Computed values

Crystal	Symmetry	Functional	Bulk resistivity at room temperature [uOhm cm]
YAlSi	P-6m2, no. 187	r2SCAN	27.1